Calculated properties

* β-Sn₃N₄, (0001)-oriented surface, 6.9 Å film: DFT (PBEsol) EA 5.06 eV